{"compound": "Fe₄NiCuO₈", "space_group": "#12", "method": "r²SCAN+U", "O 2p PDOS per atom integrated over occupied states": 5.2, "DOS-weighted average of E − E_VBM over occupied O 2p states [eV]": -3.57}
{"compound": "HfLi₂Cs₂S₄", "space_group": "#12", "method": "r²SCAN shifted to the HSE06 gap", "calculated absorption edge offset above Eg [eV]": 0.08, "optical absorption edge at 10 μm⁻¹ (direct transitions only) [eV]": 3.80, "direct optical absorption coefficient α at λ = 589 nm [per μm]": 0.00, "photovoltaic efficiency limit of a 0.5 μm film from direct optical transitions [%]": 10.8}
{"compound": "Pu2C3-type Ce₂C₃", "method": "r2SCAN", "average QTAIM atomic volume of Ce [Å3]": 18.6, "average QTAIM atomic volume of C [Å3]": 12.3}
{"compound": "Sn₂ZnBa", "space_group": "#63", "method": "r2SCAN", "electronic density of states N(EF) with SO coupling [per eV per atom]": 0.25}